Ti4InSbN2 (P-6m2), neutral indium vacancy, supercell size: 32 atoms, reference: pure elements; DFT-HSE06 (remark: doubtful: it includes the strain energy of another functional's geometry); formation enthalpy 2.21 eV
Na2CdSTe (P3m1); DFT-HSE06; calculated Eg^dir 2.191 eV; directional harmonic mean hole mass ⟨1/mh*⟩⁻¹ 0.354 m₀
orthorhombic lithium thioindate, (100) surface, thickness t = 13.8 Å; DFT-r2SCAN; ionization potential (IP) 6.15 eV
HfTaMn2 (P4/mmm), (110) surface, thickness t = 6.5 Å; PBEsol+DMFT; largest persistent d-electron local moment in the paramagnet 1.292 Bohr magnetons; max. d-shell μ_inst 2.321 Bohr magnetons; quasiparticle mass renormalisation 1.998